crystal & space group & theory & result \\
\hline
epsilon-InSe & P$\bar{6}$m2 & r2SCAN+rVV10 and r2SCAN & dimensionless Fröhlich coupling strength for electrons 0.276; electron polaron binding energy E$_p$ 7.0 meV; conduction-band polaron mass 0.12 mₑ; hole Fröhlich coupling constant 0.574; hole polaron binding energy 15 meV; mean LO phonon frequency ω$_{LO}$ 25 meV \\
monoclinic Na$_2$ZnGeO$_4$ & Pc & r²SCAN & dimensionless Fröhlich coupling strength for electrons 1.70; electron polaron binding energy E$_p$ 110 meV; conduction-band polaron mass 0.52 mₑ; mean LO phonon frequency ω$_{LO}$ 63 meV \\
monoclinic SrNb$_2$O$_6$ & P2$_1$/c & r²SCAN & dimensionless Fröhlich coupling strength for electrons 3.81; electron polaron binding energy E$_p$ 307 meV; mean LO phonon frequency ω$_{LO}$ 77 meV \\
triclinic ZnInF$_4$ & P1 & r²SCAN & dimensionless Fröhlich coupling strength for electrons 4.94; electron polaron binding energy E$_p$ 221 meV; hole Fröhlich coupling constant 10.7; mean LO phonon frequency ω$_{LO}$ 42 meV \\